With SCAN, we obtain for the (010) Al2SSe2 surface (space group Imm2, #44) (11.3 Å film) an E_vac − E_CBM of 3.70 eV.